Simulation summary

AlSi31 (space group I-43m, #217) | r²SCAN | shear modulus G: 56 GPa | Young's modulus: 140 GPa
Au2ZrAl (space group Fm-3m) | r2SCAN+rVV10 | crystallographic density Dx: 11.90 g/cm³ | E_hull (compound itself excluded from the hull): 41 meV per atom | E_coh per atom: 4.91 eV/atom | D(EF): 0.29 per eV per atom
Y2MgIr2 (space group Immm, #71) | r²SCAN | magnetization M: 0.00 μB per atom
ScAu2In (211) (space group Fm-3m, #225) | r²SCAN | vacuum work function: 4.05 eV